r2SCAN gives a (0001) slab of Pd3Ag5 intermetallic (R-3m) an E_surf of 1.15 J m⁻².
r²SCAN+rVV10 predicts that a (10-11) slab of Pr5AgSn3 intermetallic (P63/mcm) has an E_surf of 1.10 J m⁻².
r2SCAN gives a (10-2) slab of Zr6Co2N (zirconium cobalt nitride) (P21/c) (spin polarisation off) an E_surf of 1.92 J m⁻².
r2SCAN predicts that AlSiP3(100) surface (Pnma) has an E_surf of 0.92 J m⁻².
r²SCAN+rVV10 predicts that the (110) surface of Hg3BeTe4 (P-43m) has an E_surf of 0.30 J m⁻².
r2SCAN gives a (011) slab of SrCdO2 (strontium cadmium oxide) (Pnma) an E_surf of 1.05 J m⁻².
r2SCAN predicts that a (10-11) slab of VCrAlC (vanadium chromium aluminum carbide) (P-3m1) has an E_surf of 2.25 J m⁻².
r2SCAN predicts that a (010) slab of LaMoO4 (lanthanum molybdenum oxide) (C2/c) has an E_surf of 0.72 J m⁻².
r²SCAN+rVV10 predicts that Li2CaGeSe4(100) surface (I-42m) has an E_surf of 0.45 J m⁻².
r2SCAN predicts that ordered Mg0.25Hg0.25Cd0.5Se(101) surface (I-42m) has an E_surf of 0.48 J m⁻².
r²SCAN+rVV10 gives Cu16Cd7CoSn8Te16S16(113) surface (Fmm2) (remark: may be polar) an E_surf of 0.51 J m⁻².
r²SCAN+rVV10 gives a (10-11) slab of CaSnSe2 (calcium tin selenide) (R-3m) an E_surf of 0.50 J m⁻².
r2SCAN predicts that the (10-10) surface of BiGaO3 (R3m) has an E_surf of 0.94 J m⁻².
r²SCAN+rVV10 gives a (201) slab of Ag3Al5 intermetallic (Cm) an E_surf of 1.13 J m⁻².
r2SCAN predicts that ordered ZnGe0.9375Si0.0625As0.5P1.5(110) surface (P1) has an E_surf of 0.88 J m⁻².
r2SCAN gives a (111) slab of Sc2V3O8 (scandium vanadium oxide) (C2/m) an E_surf of 1.29 J m⁻².
r2SCAN gives Nb4SiC2(130) surface (Cmcm) an E_surf of 1.94 J m⁻².
r2SCAN gives a (101) slab of Bi16O25 (bismuth oxide) (I-42m) (remark: perhaps lowered by a distortion) an E_surf of 0.34 J m⁻².
r2SCAN gives a (110) slab of Sr3BiN (strontium bismuth nitride) (Pm-3m) (remark: may be polar) an E_surf of 1.27 J m⁻².
r²SCAN+rVV10 predicts that CdIn2SiAs4(102) surface (I-42m) has an E_surf of 0.73 J m⁻².
r2SCAN gives zinc titanium nitride(10-17) surface (R-3m) an E_surf of 1.25 J m⁻².
r2SCAN predicts that a (101) slab of Ta3B2 (tantalum boride) (P4/mbm) has an E_surf of 3.70 J m⁻².
r2SCAN predicts that a (21-30) slab of Nb2FeCo3 intermetallic (P63/mmc) has an E_surf of 2.76 J m⁻².
r2SCAN gives a (102) slab of ThBi2 intermetallic (Pnma) an E_surf of 0.74 J m⁻².